Simulation summary

gas-phase reaction Pd(PMe3)4 → Pd(PMe3)3 + PMe3 by a collision-limit estimate on ωB97M-V//PBE0-D3(BJ) (remark: not checked against measurements; at the collision or kT/h limit) => upper bound on log10(k∞/s⁻¹) at 300 °C 13.1
the gas-phase reaction CdEt → Cd + Et by a collision-limit estimate on ωB97M-V//PBE0-D3(BJ) (remark: not checked against measurements; at the collision or kT/h limit) => upper bound on log10(k∞/s⁻¹) at 300 °C 13.1
gas-phase reaction SnH3(OMe) → SnH2(OMe) + H by a collision-limit estimate on ωB97M(2)//PBE0-D3(BJ) (remark: not checked against measurements) => upper bound on log10(k∞/s⁻¹) at 200 °C -17.4, upper bound on log10(k∞/s⁻¹) at 300 °C -11.4, upper bound on log10(k∞/s⁻¹) at 400 °C -7.2
the gas-phase reaction RuF → Ru + F by a collision-limit estimate on PBE0-D3(BJ) (remark: not checked against measurements; spin-orbit coupling is treated only roughly) => upper bound on log10(k∞/s⁻¹) at 200 °C -28.0, upper bound on log10(k∞/s⁻¹) at 300 °C -20.4, upper bound on log10(k∞/s⁻¹) at 400 °C -15.1